PBEsol+D3(BJ) run on rhombohedral ordered Cs0.5Rb0.5O3Br [#160] (remark: doubtful: it includes the strain energy of another functional's geometry) finished: energy of mixing from RbO3Br and CsO3Br in the R3m structure = 4.223 meV/atom